{"formula": "amorphous tin gallium oxide (Sn0.64Ga0.36O1.82)", "xc": "r2SCAN+rVV10", "remark": "a learned potential made the glass", "harmonic phonon specific heat at 500 K [kJ/(kg K)]": 0.479, "harmonic phonon specific heat at 600 K [kJ/(kg K)]": 0.496}
{"formula": "amorphous Co-B-W alloy (16 at.% B and 14 at.% W, balance Co)", "xc": "r²SCAN", "remark": "a learned potential made the glass", "harmonic phonon specific heat at 100 K [kJ/(kg K)]": 0.175, "harmonic phonon specific heat at 150 K [kJ/(kg K)]": 0.241, "harmonic phonon specific heat at 200 K [kJ/(kg K)]": 0.280, "harmonic phonon specific heat at 250 K [kJ/(kg K)]": 0.303, "harmonic phonon specific heat at 300 K [kJ/(kg K)]": 0.318, "harmonic phonon specific heat at 400 K [kJ/(kg K)]": 0.336}
{"formula": "amorphous Si76Ca24 oxynitride with 52% N", "xc": "r2SCAN+rVV10", "remark": "a learned potential made the glass", "harmonic phonon specific heat at 500 K [kJ/(kg K)]": 0.923, "harmonic phonon specific heat at 600 K [kJ/(kg K)]": 0.981}
{"formula": "amorphous Al68Mg32 oxide", "xc": "r2SCAN+rVV10", "remark": "a learned potential made the glass", "harmonic phonon specific heat at 100 K [kJ/(kg K)]": 0.243, "harmonic phonon specific heat at 150 K [kJ/(kg K)]": 0.428, "harmonic phonon specific heat at 200 K [kJ/(kg K)]": 0.588, "harmonic phonon specific heat at 250 K [kJ/(kg K)]": 0.718, "harmonic phonon specific heat at 300 K [kJ/(kg K)]": 0.818, "harmonic phonon specific heat at 400 K [kJ/(kg K)]": 0.955}